First-principles data

According to VASP (HSE06, coarse mesh), InSb at −0.7% strain has a base-10 logarithm of the direct electron Auger coefficient of -26.11 cm⁶/s, a base-10 logarithm of the direct hole Auger coefficient of -26.21 cm⁶/s and an intervalley separation from Γ to the lowest X or L valley of 0.665 eV.

At the golden rule with model ε(q) on k·p from HSE with spin-orbit coupling, exact exchange interpolated by composition level, GaSb at +1.4% strain shows a base-10 logarithm of the direct electron Auger coefficient of -28.99 cm⁶/s.

According to VASP (HSE06, coarse mesh), GaIn3As4 (strain: +1.1%) has a base-10 logarithm of the direct electron Auger coefficient of -27.44 cm⁶/s, a base-10 logarithm of the direct hole Auger coefficient of -27.41 cm⁶/s and an intervalley separation from Γ to the lowest X or L valley of 0.663 eV.